First-principles data

[r2SCAN meta-GGA] AuAgSe (Cmcm): optical dielectric constant = 9.00, lattice contribution to the static dielectric constant = 2.05, refr. index = 3.00, birefringence Δn = 0.095, electronic zero-frequency reflectivity R(0) = 0.250, electronic polarizability = 12.4 Å³ per formula unit
[HSE06 hybrid DFT] ZnCa2SrSe4 (Cmcm): optical dielectric constant = 5.23, refr. index = 2.29, birefringence Δn = 0.035, electronic zero-frequency reflectivity R(0) = 0.153, electronic polarizability = 28.9 Å³ per formula unit
[HSE06 hybrid DFT] CaBaB2O5 (P2_1/c): optical dielectric constant = 2.73, refr. index = 1.65, birefringence Δn = 0.074, electronic zero-frequency reflectivity R(0) = 0.061, electronic polarizability = 10.8 Å³ per formula unit
[HSE06 hybrid DFT] FeLiSiO4 (Pc): optical dielectric constant = 2.98, refr. index = 1.73, birefringence Δn = 0.180, electronic zero-frequency reflectivity R(0) = 0.071, electronic polarizability = 7.87 Å³ per formula unit
[HSE06 hybrid DFT] AgSnO5As (C2/c): optical dielectric constant = 3.57, refr. index = 1.89, birefringence Δn = 0.049, electronic zero-frequency reflectivity R(0) = 0.095, electronic polarizability = 11.6 Å³ per formula unit
[r²SCAN+U and HSE06] VTiCa2O6 (P2_1/c) (remark: has imaginary modes): optical dielectric constant = 5.43, refr. index = 2.33, birefringence Δn = 0.051, electronic zero-frequency reflectivity R(0) = 0.160, electronic polarizability = 15.6 Å³ per formula unit, highest polar LO phonon frequency = 816 cm^-1
[HSE06 hybrid DFT] CaAl2Si2-type BaMg2As2 (P-3m1): optical dielectric constant = 7.80, refr. index = 2.79, birefringence Δn = 0.033, electronic zero-frequency reflectivity R(0) = 0.223, electronic polarizability = 22.1 Å³ per formula unit
[r2SCAN meta-GGA] Sc2O7Te2 (C2/c) (remark: has imaginary modes): optical dielectric constant = 4.01, refr. index = 2.00, birefringence Δn = 0.065, electronic zero-frequency reflectivity R(0) = 0.111, electronic polarizability = 20.0 Å³ per formula unit, highest polar LO phonon frequency = 774 cm^-1
[HSE06 hybrid DFT] Ba3RhC3N3 (P6_3/m): optical dielectric constant = 5.87, refr. index = 2.42, birefringence Δn = 0.162, electronic zero-frequency reflectivity R(0) = 0.173, electronic polarizability = 32.0 Å³ per formula unit
[HSE06 hybrid DFT] Re2O13S2 (Pba2): optical dielectric constant = 3.01, refr. index = 1.74, birefringence Δn = 0.157, electronic zero-frequency reflectivity R(0) = 0.072, electronic polarizability = 22.6 Å³ per formula unit
[r2SCAN meta-GGA] Mg2ZnS3 (Cc): optical dielectric constant = 4.24, lattice contribution to the static dielectric constant = 2.74, refr. index = 2.06, birefringence Δn = 0.010, electronic zero-frequency reflectivity R(0) = 0.120, electronic polarizability = 16.1 Å³ per formula unit
[HSE06 hybrid DFT] Mg2SeS (P3m1): optical dielectric constant = 4.00, refr. index = 2.00, birefringence Δn = 0.020, electronic zero-frequency reflectivity R(0) = 0.111, electronic polarizability = 11.7 Å³ per formula unit